First-principles data

Crystal; Symmetry; Theory; Result
Ti3Fe8Sn; R3m, rhombohedral; r²SCAN; "average Ti Bader charge 1.28 e; average Fe Bader charge -0.46 e; average Sn Bader charge -0.20 e"
NaCuZrTe3; Pnma, orthorhombic; HSE06; calculated E_g 0.52 eV